At the r2SCAN level, HfMoV4 in #216 shows a minimum V–V interatomic distance of 2.51 Å, a NN Hf–V separation of 2.95 Å and a NN V–Mo separation of 2.95 Å.
At the r2SCAN level, Fe2TbZn20 in #227 shows a NN Fe–Zn separation of 2.46 Å, a minimum Zn–Zn interatomic distance of 2.60 Å and a NN Tb–Zn separation of 3.01 Å.
According to r2SCAN, Cr3Na2Se4Te2 in #12 has a NN Cr–Se separation of 2.53 Å, a NN Cr–Te separation of 2.74 Å and a NN Na–Se separation of 2.94 Å.
According to r2SCAN+rVV10, Cs2SbAs in Imm2 has a NN Sb–As separation of 2.69 Å and a NN Cs–As separation of 3.64 Å.
At the r2SCAN level, Y2Pt3 in C2/m shows a minimum Pt–Pt interatomic distance of 2.77 Å and a NN Y–Pt separation of 2.81 Å.
At the r2SCAN+U level, Rb2NaUBr6 in P21/c shows a NN U–Br separation of 2.91 Å, a NN Na–Br separation of 2.93 Å and a NN Rb–Br separation of 3.46 Å.
According to r2SCAN+U+rVV10, Ag2Br8MnRb in #2 has a NN Ag–Br separation of 2.54 Å, a NN Mn–Br separation of 2.60 Å and a NN Rb–Br separation of 3.55 Å.
At the r2SCAN+U+rVV10 level, Cl5KMgMn in #15 shows a NN Mn–Cl separation of 2.36 Å, a NN Mg–Cl separation of 2.42 Å and a NN K–Cl separation of 3.07 Å.
According to r2SCAN+rVV10, ordered LiI0.75Br0.25 in #31 has a NN Li–Br separation of 2.52 Å and a NN Li–I separation of 2.74 Å.
According to r2SCAN, Ge3InSr2Zn4 in #115 has a NN Zn–Ge separation of 2.47 Å, a NN Zn–In separation of 2.70 Å and a NN Sr–Ge separation of 3.32 Å.
According to r2SCAN, Ca2Ni3ZnSi4 in P-4m2 has a NN Ni–Si separation of 2.31 Å, a NN Zn–Si separation of 2.42 Å and a NN Ca–Si separation of 3.02 Å.
According to r2SCAN, C4Fe5Mn5 in #1 has a NN Fe–C separation of 1.98 Å and a NN Mn–C separation of 2.00 Å.
According to r2SCAN, Ni2Rh3V3 in #71 has a NN V–Ni separation of 2.48 Å and a NN V–Rh separation of 2.58 Å.
According to r2SCAN, ScCoIrSi2 in I-4m2 has a NN Co–Si separation of 2.31 Å, a NN Ir–Si separation of 2.31 Å and a NN Sc–Si separation of 2.98 Å.
At the r2SCAN level, CePt2In7 in I4/mmm shows a NN Pt–In separation of 2.73 Å and a NN Ce–In separation of 3.28 Å.
At the r2SCAN level, CuRh3V2 in #65 shows a NN V–Rh separation of 2.60 Å and a NN Rh–Cu separation of 2.61 Å.